Simulation summary

formula, symmetry, case, functional, remark, zinc-67 hyperfine interaction along the principal axis of weakest coupling [MHz], intermediate-magnitude principal value of the ⁶⁷Zn hyperfine tensor [MHz], ⁶⁷Zn A-tensor principal value (largest by magnitude) [MHz]
InGaZnO4, P2/m, "Ag incorporated on the Ga sublattice (Ag_{Ga}), Ga and Zn ordered in rows, charge -1, spin 1/2, about Cs symmetry, nucleus: Zn with 5 O at 2.00 to 2.13 Å, 3.12 Å from the atom with the most spin, mean of 2 alike", HSE06, the isotropic part lacks core polarization, -4.49, -4.77, -4.85
ZnO, -, "Zn vacancy defect next to In incorporated on the Zn sublattice (Vac_{Zn}–In_{Zn}), charge 0, spin 1/2, about C1 symmetry, nucleus: Zn with 4 O at 1.96 to 1.98 Å, 4.8 Å from the atom with the most spin", HSE06, the isotropic part lacks core polarization, -0.98, -1.82, -2.01
Si, -, "Si vacancy next to a substitutional Zn dopant (Vac_{Si}–Zn_{Si}), charge -2, spin 1, about C3v symmetry, nucleus: Zn with 3 Si at 2.38 Å, part of the defect, 3.58 Å from the atom with the most spin", HSE06, the isotropic part lacks core polarization, -5.96, -5.96, -7.53